Computed values

With DD-PBE0 on HSE06 geometries, we obtain for the (Fe_Ga–Cd_Ga) defect complex in wurtzite GaN [P6₃mc] (charge 0, spin 2, about C1 symmetry, nucleus: Ga with 4 N at 1.93 to 1.96 Å, 3.23 Å from the atom with the most spin) (remark: the isotropic part lacks core polarization) a Fermi contact term for ⁶⁹Ga of 21.7 MHz and a Ga-69 dipolar hyperfine constant A_dip (A∥ = A_iso + 2A_dip) of 2.00 MHz. Calculations on the (Hᵢ–V_Ga) defect complex in zinc-blende GaP [F4̄3m] (charge -1, spin 1/2, about Cs symmetry, nucleus: Ga with 4 P at 2.35 to 2.38 Å, 2.35 Å from the atom with the most spin, mean of 2 alike) with DD-PBE0 on HSE06 geometries (remark: the isotropic part lacks core polarization) yield a Fermi contact term for ⁶⁹Ga of -33.6 MHz and a Ga-69 dipolar hyperfine constant A_dip (A∥ = A_iso + 2A_dip) of 3.33 MHz. With HSE06, we obtain for Se on O's site in β-Ga2O3 [C2/m] (charge +3, spin 1/2, on the O site with 3 Ga at a mean 1.91 Å, about C1 symmetry, nucleus: Ga with 5 O at 1.89 to 2.03 Å and 1 Se at 2.63 Å, 2.63 Å from the atom with the most spin) (remark: this charge is never the stable one; the isotropic part lacks core polarization) a Fermi contact term for ⁶⁹Ga of -30.3 MHz and a Ga-69 dipolar hyperfine constant A_dip (A∥ = A_iso + 2A_dip) of 6.78 MHz. Calculations on the point defect Wᵢ in zinc-blende GaAs (charge +1, spin 1/2, about C3v symmetry, nucleus: Ga with 4 As at 2.40 to 2.59 Å and 1 W at 2.58 Å, 2.58 Å from the atom with the most spin, mean of 3 alike) with r2SCAN on HSE06 geometries (remark: the isotropic part lacks core polarization; in a test radical the isotropic part was over 25% off the all-electron value) yield a Fermi contact term for ⁶⁹Ga of -41.5 MHz and a Ga-69 dipolar hyperfine constant A_dip (A∥ = A_iso + 2A_dip) of -2.21 MHz. Calculations on vanadium replacing Si complexed with Ga replacing Si in 4H-SiC (4H polytype, charge -1, spin 1/2, on the hexagonal site of Si and the quasi-cubic site of Si, about Cs symmetry, nucleus: Ga with 4 C at 1.99 to 2.02 Å, part of the defect, 3.08 Å from the atom with the most spin) with PBEsol on HSE06 geometries (remark: rough, as it's sensitive to the k-mesh; the isotropic part lacks core polarization) yield a Fermi contact term for ⁶⁹Ga of 1.08 MHz and a Ga-69 dipolar hyperfine constant A_dip (A∥ = A_iso + 2A_dip) of -2.12 MHz.